First-principles data

At the r²SCAN level, Tl2PaWO6 (space group Fm-3m) shows a volume of 14.7 Å³ per atom.

At the r²SCAN level, Zr2Nb2Pt (space group I4/mmm) shows a volume of 19.0 Å³ per atom.

At the r²SCAN level, La3RhCu2In3 (space group P-62m) shows a volume of 23.5 Å³ per atom.

According to r2SCAN+rVV10, C24H20Br2N2O4 (space group P-1) has a volume of 10.0 Å³ per atom.

According to r2SCAN+rVV10, KBaAsS3 (space group P2_1/c) has a volume of 27.9 Å³ per atom.

At the r2SCAN+rVV10 level, CoOs(NH3)6(SCN)6 (space group P-1) shows a volume of 11.4 Å³ per atom.

According to r²SCAN, Co2Ni5Pt2 (space group C2/m) has a volume of 11.8 Å³ per atom.

At the r²SCAN level, Ca2Ni3Cu (space group R-3m) shows a volume of 15.4 Å³ per atom.